Q: What does r2SCAN + spin-orbit coupling give for positive charge carriers (holes) in celestine (SrSO4) (Pnma)?
A: The highest power factor over relaxation time (300 K) is 12 ×10¹⁰ W/(m K² s), the highest power factor over relaxation time (600 K) is 17 ×10¹⁰ W/(m K² s) and the highest power factor over relaxation time (900 K) is 18 ×10¹⁰ W/(m K² s).

Task: estimate the HSE06 + spin-orbit coupling result for positive charge carriers (holes) in CdInSbTe (R3m).
Answer: highest power factor over relaxation time (with a coefficient of at least 100 microvolt per K, 300 K) 3.8 ×10¹⁰ W/(m K² s)

Task: estimate the r2SCAN + spin-orbit coupling result for n-type carriers in ordered Hg0.25Cd0.75Se (P-43m) (remark: The undoped crystal's own electrons and holes change the coefficient by 10 μV/K or more up to 10¹⁸ per cm³ at 900 K, and the second set's often at heavier doping and lower temperature too. Those values hang on the gap, and on giving electrons and holes the same relaxation time. r2SCAN usually makes a gap too narrow. HSE06 gives these bands a gap of 0.94 eV).
Answer: highest power factor over relaxation time (300 K) 0.93 ×10¹⁰ W/(m K² s), highest power factor over relaxation time (600 K) 2.6 ×10¹⁰ W/(m K² s) and highest power factor over relaxation time (900 K) 4.9 ×10¹⁰ W/(m K² s)

Task: estimate the r2SCAN + spin-orbit coupling result for n-type carriers in Ba2AgScO4 (P4/mmm).
Answer: highest power factor over relaxation time (300 K) 13 ×10¹⁰ W/(m K² s), highest power factor over relaxation time (600 K) 29 ×10¹⁰ W/(m K² s) and highest power factor over relaxation time (900 K) 42 ×10¹⁰ W/(m K² s)